r2SCAN+U and HSE06 gives ZnCo3F8 (C222) an ion-clamped dielectric constant of 2.20, an ε<sub>0</sub> − ε<sub>∞</sub> of 2.60, a refr. index of 1.48, a birefringence Δn of 0.069, a below-gap reflectance of 0.038 and an electronic contribution to the polarizability of 10.7 Å³ per formula unit.